| Formula | Symmetry | System | Theory | Result |
|---|---|---|---|---|
| SnH₅C₂PO₃ | Cc, monoclinic | - | r²SCAN+rVV10 and r²SCAN | largest clamped film e31f 0.36 C/m²; largest harvesting figure 2.0 GPa |
| K2Al2O3F2 | C2/m | holes | HSE06+SOC | Seebeck coefficient at 900 K (doping 1e+18 per cm³) 764 μV/K; Seebeck coefficient at 900 K (doping 1e+19 per cm³) 566 μV/K; Seebeck coefficient at 900 K (doping 1e+20 per cm³) 368 μV/K; Seebeck coefficient at 900 K (doping 1e+21 per cm³) 170 μV/K |
| Cs₂CaF₄ | I4/mmm, tetragonal | - | r2SCAN | rms displacement along one axis at 0 K (Cs) 0.047 Å; rms displacement along one axis at 0 K (Ca) 0.047 Å; rms displacement along one axis at 0 K (F) 0.077 Å |
| Ag₂GeTeS₂ | Imm2, orthorhombic | - | r²SCAN and r²SCAN+rVV10 | electronic permittivity 9.28; ionic permittivity 2.93; refractive index 3.05; birefringence 0.434; reflectance below the gap 0.256; electronic polarisability 26.1 Å³ per formula unit |